amorphous SiO₂ with 4.1×10¹⁴ OH/cm², tris(dimethylamino)silane adsorbed on a full inhibitor layer of (dimethylamino)trimethylsilane (bound by SiMe3(NMe2) + H* → SiC3H9* + C2H7N; 2.8 per nm²), less one molecule per cell,, surface cell area 1.45 nm²
functional: ωB97M-V//r2SCAN+rVV10
remark: not checked against measurements; one patch of a glass that a learned potential made; the slab has a lower form
molecular adsorption energy (negative if bound): -0.81 eV

bare Ru(0001), (tert-butylimido)tris(dimethylamido)tantalum adsorbed, 1.01 nm² cell
functional: r2SCAN+rVV10
remark: crowded by its periodic images
molecular adsorption energy (negative if bound): -4.02 eV

amorphous Si3N4 with 4.3 NH2 and 4.3 NH per nm², MoO2Cl2 adsorbed on a full inhibitor layer of 2,2,6,6-tetramethyl-3,5-heptanedione (enol) (bound by Hthd + NH2* → C11H19O2* + NH3; 1.7 per nm²), less one molecule per cell,, 1.16 nm² cell
functional: rev-vdW-DF2//r2SCAN+rVV10
remark: not checked against measurements; one patch of a glass that a learned potential made; the reference layer relaxed to a lower form; the slab has a lower form
molecular adsorption energy (negative if bound): -0.92 eV

bare TiN(100), bis(cyclopentadienyl)dihydridomolybdenum adsorbed on a full inhibitor layer of aniline (bound by aniline → C6H6N* + ½ H2; 4.5 per nm²), less one molecule per cell,, 1.78 nm² cell
functional: r2SCAN+rVV10
remark: not checked against measurements
molecular adsorption energy (negative if bound): -0.52 eV

W(110) (clean surface), MoF6 adsorbed on a full inhibitor layer of acetylacetone (enol) (bound by Hacac → C5H7O2* + ½ H2; 2.7 per nm²), surface cell area 1.48 nm²
functional: optB88-vdW//r2SCAN+rVV10
remark: not checked against measurements; it binds more strongly between the inhibitors; the adsorbed precursor is ionized, so this holds only at about one per cell
molecular adsorption energy (negative if bound): -1.37 eV

amorphous Al2O3 with 7.2 OH per nm², Mo(CO)6 adsorbed on a full inhibitor layer of 1-octanethiol (bound by OctSH + OH* → C8H17S* + H2O; 4.5 per nm²), 1.11 nm² cell
functional: ωB97M-V//r2SCAN+rVV10
remark: not checked against measurements; one patch of a glass that a learned potential made; the slab has a lower form
molecular adsorption energy (negative if bound): -0.52 eV